Calculations on the neutral Pd_{Al} defect in TiPd9Al2 in P4/mmm (supercell size: 48 atoms, reference: pure elements) with GGA-PBEsol yield a ΔE_f of 2.8 eV.

Calculations on a neutral Se vacancy in Be2SeTe in P-4m2 (32-atom cell, from the pure elements) with r²SCAN yield a ΔE_f of 5.3 eV.

With DFT-LDA, we obtain for the neutral V_{W} defect (site 3 of 3) in W2Se3Te in P-6m2 (supercell size: 36 atoms, reference: pure elements) (remark: doubtful: it includes the strain energy of another functional's geometry) a ΔE_f of 5.0 eV.

With GGA-PBEsol, we obtain for the neutral Ga_{Sb} defect (site 4 of 4) in Ga5AlAs2Sb4 in Pmm2 (supercell size: 24 atoms, reference: pure elements) (remark: doubtful) a ΔE_f of 1.2 eV.

With HSE, we obtain for a neutral Al vacancy (next to 8 Al, 2 Mo and 2 Ta) in TaMoCuAl8 in Cm (33-atom cell, from the pure elements) (remark: doubtful: it includes the strain energy of another functional's geometry) a ΔE_f of 2.2 eV.

Calculations on the neutral V_{Cu} defect in CuGe2P3 in Imm2 (supercell size: 30 atoms, reference: pure elements) with r²SCAN yield a ΔE_f of 1.4 eV.

Calculations on a neutral Cd-on-Te antisite (next to 4 Zn) in CdZn3Te4 in P-4m2 (32-atom cell, from the pure elements) with GGA-PBEsol yield a ΔE_f of 3.2 eV.

Calculations on the neutral V_{Rh} defect (4-fold site) in Sr2Rh3AgSb4 in P-4m2 (supercell size: 30 atoms, reference: pure elements) with GGA-PBEsol yield a ΔE_f of 0.4 eV.